Computed values

According to DFT-PBEsol, interstitial F at the coincidence interface of RuAl(110) with Ta-terminated WC-type TaN(0001) (one solute atom per 1.51 nm², matched at 6:10 surface cells, rotated by 24.7°, TaN strained by 1.6% and -0.5%) (remark: the same calculation in r2SCAN missed its lab check; an idealized interface, with no sites tried inside the TaN; the conductor would break within itself first) has a Rice-Wang change in cleavage work per impurity atom (negative when embrittling), impurity left on the TaN side of the cleaved interface of -3.94 eV.